Calculations on K4SSe (R-3m) with BLYP+D3 yield a calculated smallest valence-to-conduction band gap at the same k-point of 2.438 eV.

With HSEsol, we obtain for rhombohedral K1 Li1 O1 (R3m) a calculated smallest valence-to-conduction band gap at the same k-point of 3.317 eV.